crystal, symmetry, system, functional, density of states within about 0.4 eV of the Fermi level [states/eV per atom]
TiPt8, I4/mmm, "Au substituting for Pt (next to 11 Pt and 1 Ti), 12.5% Au", r2SCAN, 0.770
antiperovskite SnY₃C, -, -, optPBE-vdW, 0.439
tetragonal Cu₃RhMg₄, P4/mmm, "neutral Cu vacancy (site 1 of 3), supercell of 32 atoms", r2SCAN, 0.378
orthorhombic BiIn, Cmce, -, WC, 0.572
monoclinic Ti₅Te₈, C2/m, "neutral Ti vacancy (8-fold site), supercell of 26 atoms", r2SCAN, 0.661
MgRh2, Fd-3m, "Ir substituting for Rh, 1 in 16", r2SCAN, 0.922
rhombohedral Al₄Rh₃, R3̄m, -, r2SCAN, 0.404
Zr2Ag3PdSn2, Pn-3m, -, optB88-vdW, 0.513
orthorhombic Al₄CuNiCo₂, Pmm2, -, PBEsol, 0.423
LaRh3Ga2, P6/mmm, "Sr substituting for La, 1 in 6", GAM, 0.577
Nb2Ti3C5, R-3m, "N substituting for C (site 2 of 3), 1 in 20", PBEsol, 0.302
tetragonal NiRu₂Mo, P4/mmm, -, HSEsol, 0.489